First-principles data

HSEsol run on (110) orthorhombic In2AsSb surface (space group Pmc2_1), slab thickness = 3.9 Å finished: electron affinity = 3.53 eV